GGA-PBEsol predicts that the neutral V<sub>P</sub> defect in NiP<sub>3</sub> (nickel triphosphide) (space group Im-3) (32 atoms/cell) has a DOS within ~0.4 eV of E<sub>F</sub> of 0.380 states/eV per atom.
PBE+D3(BJ) predicts that a sheet of InGaSeTe (space group R3m) (1L) (remark: doubtful) has an ionization potential (IP) of 5.41 eV.
rev-vdW-DF2 gives the In<sub>Mo</sub> defect (site 2 of 2) in W<sub>2</sub>Mo<sub>2</sub>SeTe<sub>7</sub> (space group P3m1) (1 of 6 replaced) a ΔE<sub>sub</sub> of 3.06 eV.
GGA-PBEsol gives MnCrFe<sub>8</sub>B<sub>4</sub>Si<sub>2</sub> (space group I4/m) an atomic volume of 9.5 Å^3/atom.
EAM (force field) gives Ag<sub>2</sub>CuAl (space group I-4m2) (remark: without LO-TO splitting) a maximum zone-center phonon frequency (no LO-TO splitting) of 249 cm^-1.
HSE06@PBE predicts that the (010) Ge<sub>2</sub>NPO surface (space group Cc) (12.4 Å thick film) has a computed electronic band gap of 2.21 eV.
GGA-PBEsol gives W<sub>3</sub>Ti<sub>5</sub>Si<sub>6</sub>Ge<sub>2</sub> (space group Pmm2) a formation energy of -0.38 eV atom⁻¹.
DFT-LDA predicts that the (100) YScAlN<sub>3</sub> surface (space group C2/m) (14.4 Å thick film) has an EA of 2.69 eV.
GGA-PBEsol predicts that the (10-10) Al<sub>6</sub>SbAs<sub>5</sub> surface (space group P31m) (18.3 Å thick film) has a surface energy σ of 0.71 J/m^2.
BLYP predicts that the neutral V<sub>O</sub> defect (site 1 of 3) in MgZn<sub>2</sub>O<sub>3</sub> (space group Imm2) (in-plane biaxial strain of +1%, (100) orientation (pseudocubic {110}), 30-atom simulation cell, elemental phases as reference) has a formation enthalpy of 4.15 eV.
GGA-PBEsol gives the (10-10) surface of α-AgGaO2 (space group R-3m) (4.3 Å film) a surface energy σ of 1.88 J/m^2.
Measurements on SiO2 (amorphous) find an electron affinity of 0.9 eV (300 K, approximate). BLYP gives the (110) surface plane of orthorhombic tridymite (silicon(IV) oxide) (space group C222<sub>1</sub>) (4.4 Å thick film) an EA of 2.52 eV.
As measured, SrFeO3 (Pm-3m) has an ordered moment of 2.7 μB (perovskite, for Fe, 77 K, helical spin structure). GGA-PBE predicts that perovskite strontium ferrate(IV) has a DOS within ~0.4 eV of E<sub>F</sub> of 0.255 states/eV per atom, a near-E<sub>F</sub> spin polarization of -32.11 % and a highest spin magnetic moment among all atomic sites of 2.875 Bohr magnetons.
GGA-PBEsol gives the (110) Fe<sub>2</sub>Co<sub>3</sub>Ga surface (space group P4/mmm) (8.0 Å thick film) (remark: doubtful) a near-E<sub>F</sub> spin polarization of -34.74 %.
r²SCAN predicts that the In<sub>Si</sub> defect (next to 3 Mo, 5 Si and 2 W) in W<sub>2</sub>MoSi<sub>6</sub> (space group Fmmm) (1 of 18 replaced) has a DOS within ~0.4 eV of E<sub>F</sub> of 0.192 states/eV per atom.
GGA-PBE gives PbLa<sub>2</sub>O<sub>4</sub> (space group Cmcm) a formation energy of -2.62 eV atom⁻¹.
GGA-PBE gives the neutral Cu<sub>i</sub> defect in NaSb<sub>3</sub>F<sub>10</sub> (space group P6<sub>3</sub>) (28 atoms/cell) a cell spin magnetic moment of 1 Bohr magnetons and a highest spin magnetic moment among all atomic sites of 0.059 Bohr magnetons.
WC gives HgBa<sub>2</sub>CoO<sub>4</sub> (space group P4/mmm) a net magnetization of 0.24 Bohr magnetons per atom.
GGA-PBEsol gives a neutral B vacancy (site 2 of 3) in GaB3As3Sb (space group Pmm2) (32-atom cell, from the pure elements) a formation enthalpy of 0.30 eV.
r²SCAN+SOC predicts that the (0001) surface of hcp Ru (space group P63/mmc) (6.4 Å film) (remark: doubtful: it includes the strain energy of another functional's geometry) has a surface energy σ of 2.70 J/m^2.
GGA-PBEsol gives the (100) surface of TiSi (space group Cmmm) (5.4 Å film) a surface energy σ of 1.83 J/m^2.
GGA-PBE gives Y2ScNbO7 (space group Cm) a CBM effective mass of 3.34 m_0.
WC gives the Sb<sub>Se</sub> defect (site 3 of 5) in a sheet of Sn<sub>3</sub>SSe<sub>5</sub> (1 of 15 replaced) (remark: doubtful) a work function Φ of 5.25 eV.
PET-OMat-S (machine-learned potential) predicts that C substituting for B in AlB2-type MnB2 (space group P6/mmm) (1 in 16) has a ΔE<sub>sub</sub> of 1.82 eV.